DFT results

Formula  Space group  Case  Functional  Remark  Specific surface energy [J/m^2]
(1 0 0) AgAuS surface  Cmcm, #63  6.7 Å slab  WC  doubtful: it includes the strain energy of another functional's geometry  0.5
(1 1 0) Zr2CN surface  P4/mmm, #123  7.0 Å slab  AM05  doubtful: it includes the strain energy of another functional's geometry  1.7
La2Ni2In  P4/mbm  (100) surface, 11.3 Å film  r2SCAN  doubtful: it includes the strain energy of another functional's geometry  1.1
(1 1 1) L12 Fe3Ni surface  Pm-3m, #221  6.2 Å slab  CHGNet 0.3.0 (machine-learned potential)  -  1.1